With HSE06-D3(BJ)//r2SCAN+rVV10 with a CCSD(T) cluster correction, we obtain for the etch step (*O)3SiF + HF(g) → (*O)2SiF2 + *OH (HF breaking the Si-O back bond) on α-quartz SiO$_2$(10-10) with 7.6 vicinal silanols per nm² (simulation cell of 1.31 nm²) (remark: not checked against measurements) an adsorption energy before reaction (negative if bound) of -0.64 eV and a reaction energy (from the separated reactants to the product) of -0.30 eV.